Computed values

arsenic triselenide in C2/m / r2SCAN+D3(BJ) / average interlayer spacing: 6.787 angstrom
HfSnS2Se2 in P2/m / PBE+D3(BJ) / average interlayer spacing: 5.891 angstrom
ordered InSe$_{0.5}$S$_{0.5}$ in Cm / PBE+D3(BJ) / average interlayer spacing: 8.196 angstrom
ordered GeS$_{0.5}$Se$_{0.5}$ in P2$_{1}$/m / rev-vdW-DF2 / average interlayer spacing: 5.378 angstrom